| Crystal | Space group | Case | Method | Remark | Result |
|---|---|---|---|---|---|
| Cs₃NbO₈ | I-42m | - | DFT-HSE06 | - | calculated E_g^dir 4.808 eV; Hill shear modulus 10.46 GPa; Hill-averaged Young's modulus 27.67 GPa; single-crystal elastic constant C11 56.87 GPa; single-crystal elastic constant C12 18.41 GPa; single-crystal elastic constant C13 15.08 GPa |
| PtAl₄Pb | P4/mmm | - | DFT (LDA) | - | calculated energy band gap 0.0 eV |
| Pt4Cu2InGa | I4/mmm | - | PET-OMat-S (machine-learned potential) | - | E_f -0.4 eV per atom |
| Sn5S2SeTe2 | R-3m | +1.6% biaxial strain in the (0001) plane | PET-OMAD-S (machine-learned potential) | - | strain energy 2.103 meV/atom; average in-plane normal stress (+ tensile, − compressive) 0.730 GPa |
| orthorhombic CdP₂ | - | at 1 GPa | TASK | - | conduction-band effective mass 0.55 mₑ |
| Ru₂Ir₉Co | P4/mmm | - | PBEsol+SOC | - | electronic density of states near the Fermi level (within about 0.4 eV) 1.045 states/eV per atom; maximum atom-resolved spin moment 0.737 μ_B; largest orbital moment magnitude on any atom 0.033 μ_B |
| InGa₃P₄ | P3m1 | -3% biaxial strain in the (10-10) plane, other dimensions held | r2SCAN+rVV10 | - | average nearest-neighbor distance 2.323 Å; min. In–1NN distance 2.429 Å; maximum distance from In to its first-shell neighbors 2.473 Å |
| HfNb₂P | Cmcm | at 5 GPa | DFT-r2SCAN | - | mean atomic volume 17 A^3/atom |
| NbCoNiAl | P-43m | - | SevenNet-l3i5 (machine-learned potential) | - | E_f -0.5 eV per atom |
| ZrMoSiC3 | P3m1 | - | PET-OMat-S (machine-learned potential) | without LO-TO splitting | highest phonon wavenumber at q = 0 (without LO–TO splitting) 770 1/cm |
| Am₂O₂BrCl | P4mm | +2% biaxial strain in the (100) plane | DFT-HSE06 | - | maximum atom-resolved spin moment 5.976 μ_B |
| Cd4Zn2S3Te3 | Cm | -1% biaxial strain in the (001) plane | DFT-r2SCAN | - | mean atomic volume 27 A^3/atom |
| Cd₂SnGeP₃As | Cm | - | MACE-MPA-0 (machine-learned potential) | - | configurational energy (P1 ordering taken as zero) 18.96 meV/atom |
| MgHfTiO₅ | Cmc2₁ | - | DD-RSH-CAM | - | calculated E_g^dir 6.652 eV |
| Pt₄Cd₃Al | I4/mmm | - | r2SCAN+SOC | - | mean atomic volume 16 A^3/atom |
| LuPdSn₂ | P4/nmm | - | PET-OMat-S (machine-learned potential) | without LO-TO splitting | highest phonon wavenumber at q = 0 (without LO–TO splitting) 159 1/cm |
| As₂S₇ | P-1 | - | PBE0 | - | calculated energy band gap 2.7 eV |
| RhAgIr₆ | P4/mmm | - | PET-OMat-S (machine-learned potential) | without LO-TO splitting | highest phonon wavenumber at q = 0 (without LO–TO splitting) 220 1/cm |
| CoZr₄N₅ | I4/m | spins alternating (110) planes | DFT-r2SCAN | - | mean atomic volume 12 A^3/atom |
| BaPbGe₂O₆ | Fm-3m | - | M06-2X | - | calculated E_g^dir 5.638 eV |
| Mn₇InN₂ | P4/mmm | - | SOGGA | doubtful | electronic density of states near the Fermi level (within about 0.2 eV) 0.927 states/eV per atom; spin polarization around the Fermi energy -31.25 %; maximum atom-resolved spin moment 2.499 μ_B |
| LiRuO₃ | R-3 | - | vdW-DF3-opt2 | doubtful: the gap is so narrow that the bands may be crossed or inverted | calculated energy band gap 0.0 eV |
| Cs₂RbTaS₂Se₂ | Cmm2 | - | DFT-HSE06 | - | mean atomic volume 39 A^3/atom |
| Cd₄Sn₂STe₅ | P3m1 | - | DFT (LDA) | - | electronic density of states near the Fermi level (within about 0.4 eV) 0.203 states/eV per atom |